DFT results

When an O atom (bonded to 2 Ga and 1 Zn; 3.84 Å from the defect) at an O vacancy (charge +2; the missing O was bonded to 1 In, 2 Ga and 1 Zn; nearest metals Ga at 2.2 Å, Ga at 2.2 Å, In at 2.3 Å, Zn at 2.7 Å and In at 3.3 Å) in amorphous InGaZnO4 is calculated with r²SCAN (remark: such values missed their lab check; a learned potential made the glass), the quadrupole coupling C_Q of ¹⁷O is 5.52 MHz and the field-gradient asymmetry η is 0.19.